Computed values

At the level of a mean-field microkinetic model on RPBE//rev-vdW-DF2 (worse than guessing on published processes), thermal ALD of Ni on Ni(111) from NiCp2, then HI, then H2 (doses: 10 Pa for 2 s then 100 Pa for 10 s then 100 Pa for 10 s, with 5 s purges) (remark: this model missed its lab check; the model has no sink for the precursor's carbon, so any that stays limits growth; no growth of Ni; that may be false, as this functional puts deposition too far uphill) shows a net Ni gain per ALD cycle at a substrate temperature of 100 °C of 0.00 atoms/nm².
According to a mean-field microkinetic model on r²SCAN+rVV10//rev-vdW-DF2 (worse than guessing on published processes), thermal ALD of NiSi on Ni/Si-terminated NiSi(010) (axes b < a < c) from Ni(iPr-amd)2, then SiCl4, then H2 (doses: 10 Pa for 2 s then 100 Pa for 10 s then 100 Pa for 10 s, with 5 s purges, iPr-amd: N,N'-diisopropylacetamidinate) (remark: this model missed its lab check; growth from the precursor alone may be false; the precursor already loosens a ligand as it lands; the model has no sink for the precursor's carbon, so any that stays limits growth; saturation is unsure, as dense layers rebuild the surface; no growth of NiSi, with solid Si3N4 favoured; that may be false, as this functional puts deposition too far uphill) has a net Ni gain per ALD cycle at a substrate temperature of 100 °C of 0.00 atoms/nm², a net Si gain per ALD cycle at a substrate temperature of 100 °C of 0.00 atoms/nm², a net Ni gain per ALD cycle at a substrate temperature of 200 °C of 0.00 atoms/nm² and a net Si gain per ALD cycle at a substrate temperature of 200 °C of 0.00 atoms/nm².